| Compound | Symmetry | System | Functional | Remark | Result |
|---|---|---|---|---|---|
| RhAl | Pm-3m | in shear on (110) along [001], other stresses relaxed | r2SCAN | past the first instability in r2SCAN | length of the most stretched Rh–Al bond at 21% shear strain 2.929 Å; length of the most stretched Rh–Al bond at 24.5% shear strain 2.998 Å; length of the most stretched Rh–Al bond at 28% shear strain 3.067 Å; length of the most stretched Rh–Al bond at 31.5% shear strain 3.137 Å; length of the most stretched Rh–Al bond at 35% shear strain 3.207 Å |
| WH<sub>3</sub>(O)F + H<sub>2</sub> → WH<sub>4</sub>(O) + HF (gas-phase protonolysis) | - | - | collision-limit rate theory on ωB97M-V//ωB97X-D3(BJ) | this method missed its lab check on rates; no saddle was found, and the real rate may be far lower | upper bound on log10(reaction probability per collision) at 100 °C (high-pressure limit) -25.1; upper bound on log10(reaction probability per collision) at 200 °C (high-pressure limit) -19.6; upper bound on log10(reaction probability per collision) at 300 °C (high-pressure limit) -16.1; upper bound on log10(reaction probability per collision) at 400 °C (high-pressure limit) -13.6 |
| β-Ga<sub>2</sub>O<sub>3</sub> | - | Se on the O site, on the O site with 4 Ga neighbours at a mean 2.01 Å, net spin 1 μB at charge +5 and 0 μB at charge +4 | HISS | it has rearranged away from the named sites; one charge is never the lowest (negative U); an unsure charge correction; this method missed its lab check | (5+/4+) thermodynamic transition level above the valence band edge 1.06 eV; (5+/4+) thermodynamic transition level below the conduction band edge 4.33 eV |
| SrZrO<sub>3</sub> in the perovskite structure with 1 Al and 1 F substituting for Zr and O, respectively, per 8 f.u. | - | lowest arrangement found, stress-free, space group P1, pseudocubic axes a ≤ b ≤ c, single domain at 0 K and fixed strain | PBEsol | the same calculation in r2SCAN+rVV10 missed its lab check; the cell is polar, so this may be a frozen ferroelectric's response | smallest eigenvalue of the static dielectric tensor 28.6; intermediate principal static dielectric constant 31.5; static dielectric constant ε<sub>s</sub> (largest principal component) 45.6 |
| Re | P6<sub>3</sub>/mmc | self-supporting film (orientation (10-11), thickness 2.95 nm), 28 atomic layers, both faces Re-terminated and cut 0.35 Å above the next layer, 300 K, current along [1-210] | r2SCAN | not checked against measurements | Sharvin conductance per unit width with E<sub>F</sub> shifted by -0.2 eV 35.7 G₀/nm; Sharvin conductance per unit width with E<sub>F</sub> shifted by -0.1 eV 35.1 G₀/nm; Sharvin conductance per unit width with E<sub>F</sub> shifted by +0.1 eV 35.3 G₀/nm; Sharvin conductance per unit width with E<sub>F</sub> shifted by +0.2 eV 35.0 G₀/nm |
| the aqueous cleavage of the Si-N bond of Si(NH2)2(OH)-NH2 (a cluster model of silicon nitride) by OH⁻ with N(CH3)4⁺ | - | 3 further explicit waters, etchant at 1 mol/L, its parts already together, an alternative to the lowest path found, direct path with no adduct | ωB97M-V/C-PCM//B3LYP-D4 | this method missed its lab check; ωB97M-V's Si-N barriers are far below those from measured etch rates | activation free energy at 25 °C (largest rise from the reactants or any earlier minimum) 90.4 kJ mol⁻¹ |
| monolayer MoS2, with one top S in 16 missing | - | etch step SF4(g) → F (on 3 Mo) + SF3 (near the surface, with no covalent bond to it) (SF4 breaking its S-F bond), 1.40 nm² cell | HSE06-D3(BJ)//r2SCAN+rVV10 | not checked against measurements; its electronic state is in doubt; the path was followed in a higher electronic state | reaction energy from separated reactants to product -0.51 eV |
| reconstructed C54 TiSi<sub>2</sub>(001) slab with 15.3 S per nm² adsorbed | - | reaction H2S(g) → S(surface) + H2(g), 1.57 nm² cell | r2SCAN+rVV10 | not checked against measurements; a rebuilt layer, which a real surface needn't reach | mean energy change of the reaction on going from zero to this coverage -1.26 eV |
| amorphous Ga-Zn oxide (Ga:Zn = 2:1) | - | Ga atom (bonded to 4 O; 3.53 Å from the defect) at interstitial H (charge +1; as a hydroxyl; nearest metals Ga at 2.3 Å, Zn at 2.4 Å, Ga at 2.5 Å, Ga at 2.5 Å and Zn at 2.6 Å) | HSE06 on r2SCAN geometries | such values missed their lab check; a learned potential made the glass | ⁷¹Ga NMR quadrupolar coupling parameter C_Q 12.5 MHz |
| nonpolar o-phase (Pbcn) Hf<sub>0.5</sub>Zr<sub>0.5</sub>O<sub>2</sub> (111) film with 5 layers of metal ions and vacuum on both sides | - | indexed on a 4.9 × 5.7 × 5.2 Å cell, Hf and Zr in alternate planes, with 2 × (O replaced by NH) on each face per 48 Å² cell | one-shot HSE06 on r2SCAN+rVV10 orbitals and geometries | not checked against measurements | energy of the uncleaved crystal above the bulk monoclinic phase (space group P21/c) 82.2 meV per cation |
| Si-site B at the commensurate tetragonal WSi<sub>2</sub>(110)/TiN(111) heterointerface, Ti-terminated on the TiN side | - | one solute atom per 0.71 nm², matched at 4:9 surface cells, rotated by 0.2°, TiN strained by 1.2% and 0.4% | r2SCAN | not checked against measurements; an idealized interface, with no sites tried inside the TiN; the conductor would break within itself first | bulk-to-free-surface segregation energy of a substitutional solute, bulk WSi<sub>2</sub> to WSi<sub>2</sub> fracture surface (negative ⇒ segregation favoured) 0.01 eV |
| aqueous cleavage of the Ge-Ge bond of GeH(GeH<sub>3</sub>)<sub>2</sub>-GeH<sub>3</sub> (a cluster model of germanium) by HF with H<sub>3</sub>O⁺ | - | 3 further explicit waters, etchant at 1 mol/L, its parts already together, dissociative path | ωB97M-V/SMD//B3LYP-D4 | this method missed its lab check; a structure keeps a stray imaginary mode | relative Gibbs energy of the pre-reactive complex (25 °C, separated reactants as zero) 29.2 kJ mol⁻¹ |